Relaxed structures from a DFT study of Cu on Al's site at the Al core of the 30° Shockley partial in AlP (F-43m)

They can include metastable forms and reference structures, such as a clean host or a free molecule. Learned potentials proposed many of the starting structures, and made any amorphous part.

The defect in the perfect supercell (Al287CuP288, charge +1, net moment 3 μB), relaxed in r2SCAN:
576
Lattice="20.1282 -18.9771 0 20.1282 18.9771 0 0 0 15.4947" pbc="T T T"
P 20.129 -16.605 0
Al 22.366 -15.814 0
P 15.657 -13.444 0
P 22.367 -13.442 0
Al 17.893 -12.652 0
Al 24.603 -12.652 0.001
P 11.183 -10.281 0
P 17.894 -10.28 0
P 24.605 -10.278 -0.001
Al 13.42 -9.49 0
Al 20.13 -9.488 0
Al 26.841 -9.489 0.001
P 13.42 -7.117 0
P 20.132 -7.116 0
Al 8.946 -6.328 0
Al 15.656 -6.326 0
Al 22.367 -6.324 0.001
Al 29.093 -6.319 0
P 8.945 -3.955 0
P 15.655 -3.954 0
P 22.365 -3.953 0
P 35.782 -3.953 0.001
Al 4.474 -3.163 0
Al 11.182 -3.165 0
Al 17.891 -3.163 0
Al 24.598 -3.16 0
Al 31.31 -3.182 -0.001
P 4.473 -0.791 0
P 11.182 -0.792 0
P 17.891 -0.79 0.001
P 24.6 -0.79 0
P 38.019 -0.791 0.001
Al 0.002 0.001 0
Al 6.71 -0.002 0
Al 13.418 -0.003 0
Al 20.127 0 0
Al 26.834 0.002 -0.001
Al 33.549 -0.004 0.002
P 6.709 2.372 0
P 13.418 2.372 0
P 20.128 2.373 0
P 26.837 2.372 -0.001
P 33.548 2.368 -0.001
Al 8.945 3.159 0.001
Al 15.654 3.16 0
Al 22.364 3.163 0
Al 29.074 3.161 0
Al 35.786 3.161 0.001
P 8.946 5.534 0.001
P 15.655 5.536 -0.001
P 22.364 5.535 0
P 29.075 5.532 0
Al 11.181 6.316 0.001
Al 17.893 6.323 0
Al 24.601 6.325 0
Al 31.311 6.324 0
P 11.18 8.695 0.004
P 17.892 8.697 0
P 24.601 8.697 0
Al 20.13 9.487 0
Al 26.838 9.487 0
P 20.127 11.859 0
P 26.837 11.859 0
Al 22.366 12.651 0
P 22.364 15.023 0
Al 17.896 15.817 0
Al 19.012 -15.813 1.937
P 19.012 -13.442 1.937
P 25.719 -13.444 1.937
Al 14.539 -12.652 1.937
Al 21.249 -12.651 1.937
P 14.539 -10.28 1.937
P 21.25 -10.278 1.937
P 27.955 -10.282 1.938
Al 10.065 -9.49 1.937
Al 16.775 -9.489 1.937
Al 23.486 -9.489 1.937
P 10.064 -7.118 1.937
P 16.776 -7.117 1.937
P 23.492 -7.116 1.934
P 30.193 -7.12 1.937
Al 12.301 -6.327 1.937
Al 19.012 -6.325 1.937
Al 25.728 -6.323 1.938
Al 32.42 -6.32 1.922
P 5.59 -3.955 1.937
P 12.3 -3.955 1.937
P 19.01 -3.953 1.937
P 25.721 -3.953 1.936
P 32.433 -3.954 1.936
Al 7.827 -3.165 1.937
Al 14.537 -3.164 1.937
Al 21.245 -3.162 1.937
Al 27.953 -3.16 1.94
Al 34.669 -3.159 1.94
P 1.117 -0.791 1.937
P 7.827 -0.792 1.937
P 14.536 -0.791 1.937
P 21.246 -0.79 1.937
P 27.956 -0.791 1.935
P 34.667 -0.79 1.938
Al 3.355 -0.001 1.937
Al 10.063 -0.003 1.937
Al 16.772 0 1.937
Al 23.481 0.001 1.937
Al 30.192 -0.008 1.936
Al 36.905 0.002 1.938
P 3.354 2.371 1.937
P 10.064 2.371 1.937
P 16.772 2.374 1.937
P 23.483 2.373 1.937
P 30.195 2.365 1.933
P 36.904 2.373 1.937
Al 5.591 3.161 1.937
Al 12.3 3.158 1.937
Al 19.01 3.162 1.937
Al 25.719 3.163 1.937
Al 32.43 3.161 1.937
P 12.299 5.534 1.938
P 19.009 5.535 1.937
P 25.72 5.535 1.937
P 32.431 5.532 1.936
Al 7.825 6.322 1.938
Al 14.533 6.326 1.931
Al 21.247 6.325 1.937
Al 27.957 6.324 1.937
P 14.532 8.708 1.932
P 21.245 8.697 1.937
P 27.956 8.696 1.937
Al 10.059 9.484 1.94
Al 16.772 9.489 1.932
Al 23.483 9.488 1.937
P 16.76 11.861 1.93
P 23.48 11.86 1.937
Al 25.719 12.65 1.937
Al 19.006 12.655 1.93
P 19.008 15.024 1.936
Al 21.248 15.815 1.936
P 20.129 -16.604 3.874
Al 22.366 -15.815 3.874
P 15.657 -13.442 3.874
P 22.365 -13.443 3.874
Al 17.894 -12.65 3.874
Al 24.601 -12.653 3.875
P 11.184 -10.281 3.873
P 17.894 -10.279 3.874
P 24.602 -10.28 3.874
Al 13.421 -9.489 3.874
Al 20.13 -9.488 3.874
Al 26.836 -9.492 3.875
P 13.421 -7.117 3.874
P 20.133 -7.116 3.873
P 26.841 -7.119 3.874
Al 8.945 -6.328 3.874
Al 15.657 -6.326 3.874
Al 22.369 -6.325 3.872
Al 29.073 -6.325 3.877
P 8.945 -3.955 3.874
P 15.656 -3.953 3.874
P 22.366 -3.953 3.873
P 29.076 -3.955 3.872
P 35.785 -3.952 3.874
Al 4.473 -3.164 3.873
Al 11.182 -3.165 3.874
Al 17.891 -3.162 3.874
Al 24.6 -3.161 3.874
Al 31.309 -3.161 3.874
P 4.472 -0.792 3.874
P 11.181 -0.792 3.874
P 17.891 -0.789 3.875
P 24.602 -0.791 3.873
P 31.313 -0.792 3.872
P 38.021 -0.79 3.874
Al 0.002 0.002 3.874
Al 6.709 -0.002 3.874
Al 13.418 -0.002 3.874
Al 20.127 0.001 3.874
Al 26.837 0.001 3.874
Al 33.549 0.003 3.874
P 6.709 2.37 3.874
P 13.418 2.372 3.874
P 20.127 2.373 3.874
P 26.839 2.371 3.873
P 33.549 2.373 3.874
Al 8.944 3.159 3.874
Al 15.652 3.165 3.872
Al 22.364 3.163 3.874
Al 29.076 3.159 3.872
Al 35.786 3.165 3.874
P 8.944 5.533 3.874
P 15.652 5.542 3.872
P 22.364 5.535 3.874
P 29.077 5.531 3.872
Al 11.179 6.322 3.874
Al 17.89 6.326 3.872
Al 24.601 6.325 3.874
Al 31.313 6.324 3.873
P 11.18 8.695 3.874
P 17.887 8.7 3.872
P 24.6 8.697 3.874
Al 13.412 9.488 3.872
Al 20.127 9.489 3.872
Al 26.838 9.486 3.874
P 13.418 11.861 3.866
P 20.119 11.861 3.871
P 26.836 11.859 3.874
Al 15.653 12.656 3.872
Al 22.361 12.652 3.872
P 22.363 15.023 3.873
Al 17.895 15.817 3.874
Al 19.012 -15.813 5.811
P 19.011 -13.442 5.811
P 25.719 -13.444 5.811
Al 14.54 -12.651 5.811
Al 21.247 -12.651 5.811
P 14.54 -10.279 5.811
P 21.248 -10.279 5.811
P 27.955 -10.282 5.811
Al 10.066 -9.49 5.81
Al 16.776 -9.488 5.811
Al 23.483 -9.489 5.811
P 10.064 -7.118 5.81
P 16.777 -7.116 5.811
P 23.485 -7.117 5.811
P 30.193 -7.119 5.811
Al 12.301 -6.327 5.811
Al 19.014 -6.325 5.811
Al 25.718 -6.325 5.81
Al 32.422 -6.321 5.809
P 5.59 -3.955 5.81
P 12.3 -3.955 5.811
P 19.011 -3.953 5.811
P 25.721 -3.954 5.81
P 32.431 -3.953 5.809
Al 7.827 -3.165 5.81
Al 14.537 -3.163 5.811
Al 21.247 -3.162 5.811
Al 27.954 -3.161 5.81
Al 34.667 -3.158 5.81
P 1.119 -0.79 5.81
P 7.827 -0.793 5.81
P 14.536 -0.79 5.811
P 21.247 -0.791 5.81
P 27.958 -0.791 5.81
P 34.667 -0.789 5.81
Al 3.356 0 5.81
Al 10.063 -0.003 5.811
Al 16.771 0.003 5.811
Al 23.482 0.001 5.81
Al 30.193 0 5.81
Al 36.904 0.003 5.81
P 3.355 2.372 5.811
P 10.063 2.37 5.81
P 16.771 2.378 5.811
P 23.483 2.372 5.81
P 30.195 2.37 5.81
P 36.903 2.373 5.811
Al 5.591 3.161 5.811
Al 12.298 3.16 5.81
Al 19.009 3.164 5.811
Al 25.719 3.163 5.809
Al 32.431 3.164 5.811
P 12.299 5.534 5.81
P 19.007 5.538 5.81
P 25.72 5.534 5.81
P 32.431 5.535 5.811
Al 7.826 6.322 5.811
Al 14.532 6.327 5.81
Al 21.245 6.327 5.81
Al 27.958 6.322 5.81
P 14.533 8.702 5.81
P 21.242 8.699 5.81
P 27.957 8.694 5.81
Al 10.061 9.484 5.811
Al 16.771 9.49 5.81
Al 23.482 9.488 5.81
P 16.769 11.862 5.81
P 23.476 11.86 5.81
Al 25.716 12.65 5.811
Al 19.007 12.655 5.81
P 19.01 15.025 5.811
Al 21.248 15.816 5.81
P 20.129 -16.604 7.747
Al 22.366 -15.814 7.747
P 15.658 -13.441 7.748
P 22.365 -13.442 7.747
Al 17.894 -12.65 7.748
Al 24.601 -12.653 7.747
P 11.184 -10.281 7.747
P 17.895 -10.278 7.748
P 24.602 -10.28 7.747
Al 13.421 -9.489 7.747
Al 20.131 -9.488 7.748
Al 26.836 -9.491 7.746
P 13.421 -7.117 7.747
P 20.133 -7.116 7.749
P 26.839 -7.118 7.747
Al 8.945 -6.328 7.747
Al 15.657 -6.326 7.747
Al 22.369 -6.325 7.749
Al 29.07 -6.324 7.743
P 8.945 -3.955 7.747
P 15.656 -3.953 7.747
P 22.366 -3.954 7.748
P 29.076 -3.954 7.747
P 35.785 -3.951 7.746
Al 4.473 -3.164 7.747
Al 11.182 -3.165 7.747
Al 17.891 -3.162 7.747
Al 24.6 -3.162 7.747
Al 31.309 -3.16 7.743
P 4.473 -0.792 7.747
P 11.182 -0.792 7.747
P 17.891 -0.789 7.747
P 24.602 -0.791 7.747
P 31.314 -0.791 7.747
P 38.022 -0.789 7.747
Al 0.003 0.002 7.747
Al 6.71 -0.002 7.747
Al 13.418 -0.001 7.748
Al 20.128 0.001 7.747
Al 26.836 0.001 7.745
Al 33.55 0.003 7.747
P 6.709 2.37 7.747
P 13.418 2.373 7.747
P 20.128 2.373 7.746
P 26.838 2.372 7.747
P 33.55 2.373 7.747
Al 8.945 3.159 7.747
Al 15.652 3.166 7.749
Al 22.364 3.163 7.747
Al 29.075 3.16 7.747
Al 35.786 3.165 7.747
P 8.945 5.533 7.747
P 15.651 5.543 7.75
P 22.364 5.535 7.746
P 29.076 5.532 7.748
Al 11.18 6.322 7.746
Al 17.89 6.327 7.748
Al 24.602 6.325 7.747
Al 31.312 6.325 7.747
P 11.181 8.695 7.747
P 17.887 8.701 7.748
P 24.601 8.697 7.746
Al 13.413 9.489 7.749
Al 20.127 9.489 7.748
Al 26.839 9.486 7.747
P 20.119 11.861 7.75
P 26.836 11.858 7.747
Al 15.652 12.657 7.748
Al 22.361 12.652 7.749
P 22.363 15.023 7.747
Al 17.894 15.818 7.746
P 13.417 11.862 7.754
Al 19.013 -15.812 9.684
P 19.012 -13.441 9.685
P 25.719 -13.443 9.684
Al 14.539 -12.652 9.684
Al 21.249 -12.651 9.684
P 14.539 -10.28 9.685
P 21.25 -10.278 9.685
P 27.956 -10.281 9.682
Al 10.065 -9.49 9.684
Al 16.776 -9.488 9.685
Al 23.486 -9.489 9.685
P 10.064 -7.118 9.684
P 16.776 -7.116 9.684
P 23.491 -7.117 9.688
P 30.191 -7.119 9.682
Al 12.301 -6.327 9.684
Al 19.012 -6.325 9.684
Al 25.727 -6.323 9.685
Al 32.417 -6.317 9.696
P 5.59 -3.955 9.684
P 12.301 -3.954 9.684
P 19.01 -3.952 9.684
P 25.72 -3.953 9.685
P 32.432 -3.951 9.683
Al 7.828 -3.164 9.684
Al 14.537 -3.164 9.684
Al 21.246 -3.162 9.684
Al 27.952 -3.159 9.679
Al 34.67 -3.158 9.681
P 1.118 -0.79 9.684
P 7.827 -0.792 9.684
P 14.537 -0.791 9.684
P 21.246 -0.79 9.684
P 27.956 -0.79 9.684
P 34.668 -0.789 9.683
Al 3.356 0 9.684
Al 10.064 -0.002 9.684
Al 16.773 0 9.684
Al 23.482 0.001 9.684
Al 30.191 -0.005 9.681
Al 36.906 0.003 9.683
P 3.355 2.372 9.684
P 10.064 2.372 9.684
P 16.773 2.374 9.683
P 23.483 2.373 9.683
P 30.195 2.367 9.686
P 36.904 2.373 9.684
Al 5.591 3.161 9.684
Al 12.3 3.16 9.685
Al 19.01 3.162 9.683
Al 25.719 3.163 9.684
Al 32.43 3.162 9.683
P 12.299 5.535 9.684
P 19.01 5.535 9.683
P 25.72 5.535 9.683
P 32.431 5.533 9.685
Al 7.826 6.322 9.682
Al 14.532 6.328 9.69
Al 21.247 6.325 9.683
Al 27.957 6.324 9.684
P 14.532 8.71 9.69
P 21.246 8.698 9.683
P 27.957 8.696 9.684
Al 10.061 9.485 9.68
Al 16.773 9.489 9.688
Al 23.484 9.488 9.683
P 16.759 11.861 9.689
P 23.48 11.86 9.683
Al 19.005 12.655 9.69
Al 25.719 12.65 9.683
P 19.009 15.024 9.683
Al 21.249 15.816 9.684
P 20.129 -16.604 11.621
Al 22.367 -15.814 11.621
P 15.657 -13.444 11.621
P 22.367 -13.441 11.622
Al 17.894 -12.652 11.621
Al 24.604 -12.652 11.621
P 11.184 -10.281 11.621
P 17.894 -10.28 11.622
P 24.606 -10.278 11.622
Al 13.42 -9.49 11.621
Al 20.13 -9.488 11.621
Al 26.843 -9.489 11.62
P 13.42 -7.117 11.621
P 20.131 -7.116 11.621
P 26.851 -7.117 11.629
Al 8.946 -6.327 11.621
Al 15.656 -6.326 11.621
Al 22.367 -6.324 11.621
Al 29.092 -6.317 11.621
P 8.945 -3.955 11.621
P 15.655 -3.954 11.621
P 22.365 -3.953 11.621
P 29.072 -3.951 11.622
P 35.784 -3.951 11.619
Al 4.474 -3.163 11.621
Al 11.182 -3.165 11.621
Al 17.891 -3.162 11.621
Al 24.598 -3.16 11.621
Al 31.308 -3.177 11.618
P 4.473 -0.791 11.621
P 11.182 -0.792 11.621
P 17.891 -0.79 11.621
P 24.601 -0.79 11.621
P 31.314 -0.798 11.626
P 38.021 -0.79 11.62
Al 0.004 0.002 11.621
Al 6.71 -0.001 11.621
Al 13.418 -0.002 11.621
Al 20.127 0 11.621
Al 26.835 0.002 11.62
Al 33.549 -0.002 11.618
P 6.709 2.372 11.621
P 13.419 2.372 11.621
P 20.128 2.373 11.62
P 26.838 2.372 11.621
P 33.548 2.37 11.621
Al 8.945 3.16 11.621
Al 15.655 3.16 11.621
Al 22.364 3.163 11.62
Al 29.074 3.161 11.621
Al 35.785 3.162 11.62
P 8.945 5.535 11.62
P 15.656 5.536 11.62
P 22.365 5.535 11.62
P 29.076 5.532 11.621
Al 11.181 6.319 11.62
Al 17.894 6.323 11.621
Al 24.602 6.325 11.62
Al 31.312 6.324 11.621
P 11.18 8.698 11.618
P 17.893 8.696 11.62
P 24.601 8.697 11.62
Al 13.409 9.493 11.637
Al 20.131 9.487 11.62
Al 26.838 9.487 11.62
P 20.126 11.86 11.62
P 26.837 11.859 11.62
Al 15.648 12.659 11.638
Al 22.366 12.652 11.62
P 22.364 15.023 11.621
Al 17.899 15.818 11.62
P 13.392 11.879 11.666
Al 19.011 -15.817 13.558
P 19.01 -13.444 13.558
P 25.725 -13.437 13.558
Al 14.539 -12.652 13.558
Al 21.248 -12.652 13.558
P 14.539 -10.281 13.558
P 21.249 -10.279 13.558
P 27.966 -10.269 13.559
Al 10.065 -9.49 13.558
Al 16.775 -9.489 13.558
Al 23.485 -9.488 13.558
P 10.064 -7.118 13.558
P 16.776 -7.117 13.558
P 23.488 -7.116 13.558
P 30.248 -7.098 13.557
Al 12.301 -6.327 13.558
Al 19.012 -6.325 13.558
Al 25.723 -6.322 13.558
Cu 32.429 -6.322 13.559
P 5.591 -3.955 13.558
P 12.3 -3.955 13.558
P 19.01 -3.953 13.558
P 25.718 -3.952 13.558
P 32.427 -4.008 13.554
Al 7.828 -3.165 13.558
Al 14.537 -3.164 13.558
Al 21.245 -3.162 13.558
Al 27.95 -3.159 13.558
Al 34.665 -3.181 13.557
P 1.119 -0.79 13.558
P 7.827 -0.792 13.558
P 14.537 -0.791 13.558
P 21.246 -0.79 13.558
P 27.955 -0.79 13.558
P 34.658 -0.801 13.557
Al 3.357 0.001 13.558
Al 10.064 -0.003 13.558
Al 16.773 -0.001 13.558
Al 23.481 0.001 13.557
Al 30.191 -0.003 13.558
Al 36.903 -0.007 13.557
P 3.357 2.374 13.558
P 10.063 2.372 13.558
P 16.773 2.373 13.558
P 23.482 2.373 13.557
P 30.194 2.368 13.558
P 36.899 2.367 13.558
Al 5.594 3.164 13.558
Al 12.3 3.158 13.557
Al 19.01 3.161 13.558
Al 25.718 3.164 13.557
Al 32.43 3.161 13.558
P 12.3 5.535 13.557
P 19.01 5.534 13.558
P 25.719 5.535 13.557
P 32.43 5.532 13.558
Al 7.836 6.327 13.559
Al 14.537 6.318 13.557
Al 21.248 6.325 13.558
Al 27.956 6.324 13.558
P 14.54 8.696 13.557
P 21.247 8.697 13.558
P 27.956 8.696 13.558
Al 10.084 9.492 13.559
Al 16.778 9.483 13.557
Al 23.484 9.488 13.557
P 16.775 11.856 13.557
P 23.481 11.86 13.557
Al 25.72 12.65 13.558
Al 19.016 12.653 13.558
P 19.009 15.023 13.558
Al 21.25 15.816 13.558
P 13.395 11.874 15.447
P 26.851 -7.116 15.488
P 29.073 -3.952 15.493
P 31.315 -0.802 15.488
Al 13.409 9.488 15.478
Al 15.649 12.658 15.476
